| Compound | Functional | Net magnetic moment [μB/atom] |
|---|---|---|
| molybdic anhydride-II | DFT (r2SCAN) | 0.00 |